Q: What does r2SCAN give for LaYPd6(211) (P4/mmm, no. 123)?
A: The work function is 3.6 eV.

Q: What does r2SCAN give for Y5Ge3(0001) (P6_3/mcm, no. 193)?
A: The work function is 2.3 eV.

Task: estimate the r2SCAN+rVV10 result for Mg32InBi26(0001) (P-31m, no. 162).
Answer: work function 4.3 eV

Task: estimate the r2SCAN result for the (310) surface of MgZrRu2 (Fm-3m).
Answer: work function 3.8 eV

Task: estimate the r2SCAN result for KMo6N9(0001) (P-62m, no. 189).
Answer: work function 2.6 eV

Task: estimate the r2SCAN result for the (0001) surface of Re3Ir (P63/mmc).
Answer: work function 5.0 eV

Q: What does r2SCAN give for WOs3Ir3(0001) (P6_3/m, no. 176)?
A: The work function is 5.4 eV.

Q: What does r2SCAN+rVV10 give for Cs2La6Te9(0001) (P6_3/mcm, no. 193)?
A: The work function is 1.3 eV.

Q: What does r2SCAN give for Nb3Ir(221) (Pm-3n, no. 223)?
A: The work function is 3.8 eV.

Task: estimate the r2SCAN result for La2Ta2C3(101) (C2/m, no. 12).
Answer: work function 2.9 eV

Q: What does r2SCAN+rVV10 give for KPt3In5Ga(0001) (P-3m1, no. 164)?
A: The work function is 2.6 eV.

Task: estimate the r2SCAN result for FeCoSi(013) (Pnma, no. 62).
Answer: work function 4.8 eV

Task: estimate the r2SCAN+rVV10 result for the (01-18) surface of ScZr2N2 (R-3m).
Answer: work function 3.1 eV

Task: estimate the r2SCAN result for Heusler Pd2ZrAl(110) (Fm-3m, no. 225).
Answer: work function 3.9 eV

Task: estimate the r2SCAN result for the (010) surface of Hf2NbC2 (C2/c).
Answer: work function 2.7 eV

Q: What does r2SCAN give for MgRh2Ga(11-20) (P6_3/mmc, no. 194)?
A: The work function is 4.5 eV.

Q: What does r2SCAN give for MgTaCoZn(100) (F-43m, no. 216) (without spin polarization)?
A: The work function is 3.6 eV.

Task: estimate the r2SCAN result for the (041) surface of MnNi3Al4 (Cmmm).
Answer: work function 4.7 eV

Task: estimate the r2SCAN result for Cu2Sb-type manganese aluminum germanide(110) (P4/nmm, no. 129).
Answer: work function 4.1 eV

Task: estimate the r2SCAN result for the (0001) surface of Ta3C2Sb2 (R-3m).
Answer: work function 4.3 eV

Q: What does r2SCAN give for the (120) surface of WRe2Fe2CoP3 (Pnma)?
A: The work function is 4.7 eV.

Q: What does r2SCAN+rVV10 give for the (111) surface of antiperovskite La3InO (Pm-3m)?
A: The work function is 3.3 eV.

Q: What does r2SCAN give for the (331) surface of MgTiPd2 (Fm-3m)?
A: The work function is 4.0 eV.

Task: estimate the r2SCAN result for the (131) surface of HoSnGe (Cmcm).
Answer: work function 4.0 eV

Task: estimate the r2SCAN result for the (110) surface of Ac3GeS2 (I4/mmm).
Answer: work function 2.6 eV

Q: What does r2SCAN give for the (110) surface of PtZn3 (Pm-3m)?
A: The work function is 4.7 eV.

Q: What does r2SCAN give for the (101) surface of Sc3TeS (P21/m)?
A: The work function is 3.3 eV.

Task: estimate the r2SCAN result for the (041) surface of Fe2GaB2 (Cmmm).
Answer: work function 4.6 eV

Q: What does r2SCAN+rVV10 give for Li9RhPt6Al20(42-3) (C2/m, no. 12)?
A: The work function is 3.8 eV.

Q: What does r2SCAN give for the (110) surface of NiZn3 (Pm-3m) (no spin)?
A: The work function is 4.5 eV.

Q: What does r2SCAN give for Cu6Ge(0001) (R-3m, no. 166)?
A: The work function is 4.8 eV.

Task: estimate the r2SCAN result for the (101) surface of vanadium diarsenide (VAs2) (I4/mcm, no. 140).
Answer: work function 4.7 eV